Simulation summary

When AgCuLaSn2 (I-4m2) is calculated with r2SCAN, the shortest Ag–Sn distance is 2.68 Å, the shortest Cu–Sn distance is 2.68 Å and the shortest La–Sn distance is 3.49 Å.
When CeCs2Se4Y (P-3m1) is calculated with r2SCAN+rVV10, the shortest Y–Se distance is 2.91 Å, the shortest Ce–Se distance is 2.98 Å and the shortest Cs–Se distance is 3.58 Å.